Computed values

amorphous Ga₂O₃, H atom (neighbours Ga at 1.56 Å (which has 3 O); nearest O at 2.51 and 2.71 Å) at an O vacancy holding one H (charge 0; as H on metal; the missing O was bonded to 3 Ga; nearest metals Ga at 1.7 Å, Ga at 2.5 Å, Ga at 2.7 Å, Ga at 3.2 Å and Ga at 3.7 Å) by r2SCAN (remark: a learned potential made the glass; this form is never the stable one in HSE06) → net s spin on the atom (in its PAW sphere) 0.005 electrons
gallium zinc oxide (amorphous, 1 Ga per 2 Zn), O atom (neighbours Ga at 1.88 Å (which has 3 O), Zn at 1.95 Å (4 O), Zn at 2.01 Å (4 O), Zn at 2.17 Å (4 O); 3.53 Å from the defect) at an O vacancy holding one H (charge 0; as H on metal; the missing O was bonded to 2 Ga and 1 Zn; nearest metals Zn at 1.6 Å, Ga at 1.9 Å, Ga at 2.1 Å, Zn at 3.1 Å and Zn at 3.5 Å) by HSE06 on r²SCAN geometries (remark: a learned potential made the glass; this form is never the stable one in HSE06) → net s spin on the atom (in its PAW sphere) 0.007 electrons, net p spin on the atom (in its PAW sphere) 0.074 electrons
In-Ga-Zn oxide (amorphous, 2:3:1 metal atomic ratio), O atom (neighbours Ga at 1.87 Å (which has 4 O), In at 2.10 Å (4 O), In at 2.25 Å (6 O); 3.1 Å from the defect) at an O vacancy with one H 3.3 Å away (charge 0; as H on metal; the missing O was bonded to 2 In, 1 Ga and 1 Zn; the metals nearest to the vacant site are In at 1.9 Å, In at 2.0 Å, In at 2.6 Å, In at 2.8 Å and Ga at 3.4 Å) by r2SCAN (remark: a learned potential made the glass; this form is never the stable one in HSE06) → net s spin on the atom (in its PAW sphere) 0.008 electrons, net p spin on the atom (in its PAW sphere) 0.084 electrons
amorphous In-Ga oxide (In:Ga = 1:5), O atom (neighbours Ga at 1.85 Å (which has 4 O), Ga at 1.89 Å (4 O), Ga at 1.94 Å (3 O); 3.32 Å from the defect) at an O vacancy with one H 2.1 Å away (charge 0; as H on metal; the missing O was bonded to 3 Ga; the metals nearest to the vacant site are Ga at 1.7 Å, Ga at 2.2 Å, Ga at 2.4 Å, Ga at 3.2 Å and Ga at 3.4 Å) by HSE06 on r²SCAN geometries (remark: a learned potential made the glass; this form is never the stable one in HSE06) → net s spin on the atom (in its PAW sphere) 0.010 electrons, net p spin on the atom (in its PAW sphere) 0.049 electrons